Formula, Symmetry, Case, Theory, Result
Co3Al2Si, P4/mmm, "Sn substituting for Al, 1 in 8", HSE06, density of states within about 0.4 eV of the Fermi level 0.228 states/eV per atom; spin polarisation near the Fermi level 10.82 %; net spin moment of the cell 8.17 μB; largest spin moment on one atom 0.956 μB
Cu₂CdIn₂Se₅, "Cm, No. 8", "(0 1 0)-oriented surface, thickness t = 6.2 Å", N12, electron affinity 4.34 eV
C3N, Cmmm, "neutral C vacancy (site 1 of 2), 32-atom cell, C-rich", PET-OMat-S+D3(BJ) (machine-learned potential), formation energy 7.51 eV
PdAu₂Cu₂Zn₂, "C2/m, No. 12", -, optB88-vdW, density of states within about 0.2 eV of the Fermi level 0.283 states/eV per atom